Computed values

* tetragonal Ag1 Mn2 [I4/mmm, no. 139]: MACE-MPA-0 (machine-learned potential) (remark: not the ground state) heat of formation 0.27 eV atom⁻¹